With r2SCAN+rVV10, we obtain for Rb₂BePo₂ [Ibam] a m_h* along c of 0.83 m_e, a m_h* (∥ b) of 2.3 m_e and a hole eff. mass (a direction) of 2.4 m_e. Calculations on NiP2O7 [P21] with DFT-HSE06 yield a computed energy gap of 2.03 eV. Calculations on SrAl₂Te₄ [Cccm] with r2SCAN+rVV10 yield an Al 3p PDOS per atom integrated over occupied states of 1.8, a Te 5s PDOS per atom integrated over occupied states of 1.7, a DOS-weighted average of E − E_VBM over occupied Te 5s states of -10.41 eV, a Te 5p PDOS per atom integrated over occupied states of 4.6 and a DOS-weighted average of E − E_VBM over occupied Te 5p states of -1.85 eV. Calculations on CsYP₂Se₄S₃ [C2] with r2SCAN+rVV10 shifted to the HSE06 gap yield a computed absorption onset relative to the band gap of 0.25 eV, a lowest photon energy with direct absorption coefficient α_dir ≥ 10 μm⁻¹ of 3.35 eV, a direct optical absorption coefficient α at λ = 589 nm of 0.00 per μm and a photovoltaic efficiency limit of a 0.5 μm film from direct optical transitions of 9.4 %. Calculations on TaV₂W₂ [R3̄m] with DFT-r2SCAN yield a ⟨V_Bader⟩(Ta) of 15.6 Å^3, a ⟨V_Bader⟩(V) of 11.1 Å^3 and a ⟨V_Bader⟩(W) of 19.4 Å^3. With DFT-r2SCAN, we obtain for Sr2Pt4SnSi3 [P-4m2] a hyperbolic window width of 0.00 eV and a mean imaginary part of the interband dielectric function from 800 to 2500 nm of 37. Calculations on In3SbS6 [P21/m] with r2SCAN+rVV10 shifted to the HSE06 gap yield a static refractive index n(0) of 2.92, a high-frequency dielectric constant of 8.53, an index of refraction at 589 nm of 3.32, a long-wavelength birefringence of 0.213, a refractive-index anisotropy at 589 nm of 0.316 and a lowest photon energy with direct absorption coefficient α_dir ≥ 1 μm⁻¹ of 2.44 eV. With DFT-r2SCAN, we obtain for Ag₆Si₂O₇ [P2/c] a computed smallest direct band-gap energy E_g,dir of 0.83 eV. With r2SCAN+rVV10, we obtain for Tl₄Sc₃PaTe₈ [R3̄m] a V_zz at the Sc nucleus of -0.77 ×10²¹ V/m², a quadrupole asymmetry parameter for scandium of 0.64, a magnitude of C_Q(Sc) of 4.11 MHz and a highest pure quadrupole resonance frequency of scandium of 0.843 MHz. With r2SCAN+U, we obtain for K₃Fe(PO₄)₂ [P3̄m1] an O 2p PDOS per atom integrated over occupied states of 5.1 and a DOS-weighted average of E − E_VBM over occupied O 2p states of -2.71 eV. Calculations on RhPd₄In₅ [P4/mmm] with DFT-r2SCAN yield a density of states at the Fermi level of 0.39 per eV per atom. With r2SCAN+rVV10, we obtain for Ba₃LuCrS₆ [R3̄c] an E_f of -2.19 eV/atom. With r2SCAN+rVV10, we obtain for Ca₅SnSe₆ [C2/m] a Ca–Se nearest-neighbor distance of 2.93 Å and a Sn–Se nearest-neighbor distance of 3.00 Å. Calculations on YIr₂CuB [P4/mmm] with DFT-r2SCAN yield an unscreened Drude plasma energy of 3.85 eV, a smallest principal Drude plasma energy ħω_p of 3.28 eV, a first (lowest) plasmon energy of 14.45 eV, a solar absorptance of an opaque sample of 51 %, a visible light transmittance of a 10 nm film of 23 % and a hyperbolic window width of 0.00 eV. Calculations on SrPtSn₃ [I4mm] with DFT-r2SCAN yield a density of states at the Fermi energy including spin-orbit interaction of 0.31 per eV per atom. With r2SCAN+rVV10, we obtain for PuCl₂F [R3m] a Pu–F nearest-neighbor distance of 2.35 Å, a Pu–Cl nearest-neighbor distance of 2.92 Å and a Cl–F nearest-neighbor distance of 2.93 Å. With DFT-r2SCAN, we obtain for Ba₆Au₅P [Immm] a maximum ρλ over the transport axes of 30.1 ×10⁻¹⁶ Ω m². Calculations on PrTeCl [P4/nmm] with r2SCAN+rVV10 yield an energy offset between the first and second valence bands of 0.00 eV. Calculations on Ca₂AlRuO₆ [C2/m] with DFT-r2SCAN yield a Curie–Weiss temperature of -272 K. With DFT-r2SCAN, we obtain for Rh2GaAl8 [C2/m] (remark: metallic, and in good metals electrons carry most of the heat) a B/G of 1.94, a longitudinal elastic wave velocity (v_l) of 6.57 km s⁻¹, a shear wave velocity of 3.63 km s⁻¹, a mean sound speed of 4.05 km s⁻¹, a characteristic Debye temperature Θ of 484 K and a κ_L,min of 1.2 W/(m·K). With r2SCAN+U, we obtain for WP₂O₇ [P2₁] an electron effective mass along a of 3.2 m_e and an electron effective mass along [010] of 22 m_e. Calculations on C₆H₈BaO₁₀S₂ [P1̄] with r2SCAN+rVV10 yield a modulus of rigidity of 13.3 GPa, an E-modulus of 35.6 GPa, a Poisson's ratio ν of 0.34, a mass density of 2.57 g cm⁻³, a bulk modulus under hydrostatic loading of 35.1 GPa and a universal anisotropy index A^U of 1.7. Calculations on Ba3LaAl2O8 [P2/c] with DFT-r2SCAN yield a ⟨V_Bader⟩(Ba) of 24.8 Å^3, a ⟨V_Bader⟩(La) of 17.6 Å^3, a ⟨V_Bader⟩(Al) of 3.6 Å^3 and a ⟨V_Bader⟩(O) of 16.9 Å^3. With DFT-r2SCAN, we obtain for Sc₂Pt₄AlGe [Amm2] a modulus of rigidity of 62.4 GPa, an E-modulus of 166 GPa, a Poisson's ratio ν of 0.33, a mass density of 12.2 g cm⁻³, a bulk modulus under hydrostatic loading of 164 GPa and a universal anisotropy index A^U of 1.4.